We ran PBE+D3(BJ) on 1T-HfS2 (space group P-3m1) (+3.38% shear strain between [1-100] and [0001]) and found that its low-frequency dielectric constant is 30. As measured, unstrained HfS2 (P-3m1) has a static permittivity of 23.1 (in the basal plane, infrared reflectivity).